Computed values

According to DFT (PBEsol), CsLaRu4As4 (P4/mmm) has an E_form of -0.6 eV/atom.
At the HSE06 hybrid DFT level, Sr3BiAs3 (P2_13) shows a calculated direct band gap of 1.64 eV.
According to r2SCAN meta-GGA, Hf2Ru5Ga2(01-12) surface (P3m1) has a surface formation energy of 2.4 J/m^2.
At the r2SCAN meta-GGA level, Ta27Se8S4 (C2/m) shows a cell volume per atom of 19 Å³/atom.
According to r2SCAN meta-GGA, Ba2CaB6O12 (R-3) has an ionisation energy of a hydrogen-like donor of 235.36 meV, a hydrogenic donor radius of 4.7 Å and a static relative permittivity εr screening a point charge of 7.2.
According to band alignment in G0W0 (on r2SCAN's bands), NaAlTe2(110) surface (I4/mcm) (remark: about 1.7 eV more on a face of like energy) has a G₀W₀ ionisation potential (IP) of 4.97 eV and an electron affinity χ of the lowest-energy surface from G_0W_0 of 2.33 eV.
According to r2SCAN+U, YCuO3 (C2) (remark: the magnetic order is undecided) has a magnetic moment of 0.0 μ_B/atom.
At the r2SCAN meta-GGA level, Ta2WC3 (R-3m) shows a bulk modulus B0 of 345 GPa.
According to r2SCAN+U, BeB2O4 (Cc) has an E_form of -2.8 eV/atom.
At the r2SCAN+rVV10 level, Ba3TeS2 (P-3m1) shows a magnetic moment of 0.0 μ_B/atom.
According to r2SCAN meta-GGA, Ta4AuC3 (P63/mmc) has a density ρ of 15.37 g cm⁻³, an E_hull (compound itself excluded from the hull) of 28 meV atom⁻¹, a cohesion energy of 7.82 eV/atom and a DOS at the Fermi level of 0.41 per eV per atom.
According to r2SCAN meta-GGA, TiW2O6 (P4_2/mnm) has an E_form of -2.4 eV/atom.
According to r2SCAN meta-GGA, the (001) surface of HfCu (Cmcm) has a surface formation energy of 2.0 J/m^2.
According to r2SCAN meta-GGA, Ni3Al2Si3(103) surface (Pmmn) (nonmagnetic calculation) has a surface formation energy of 1.6 J/m^2.
According to HSE06 hybrid DFT, AlSe (P63/mmc) has a calculated direct band gap of 3.26 eV, a calculated fundamental gap including spin–orbit effects of 2.33 eV, a density ρ of 3.17 g cm⁻³ and an E_hull (compound itself excluded from the hull) of -11 meV atom⁻¹.
At the r2SCAN+rVV10 level, SrCaNCl (Imma) shows a G of 43 GPa and a Young's modulus E of 106 GPa.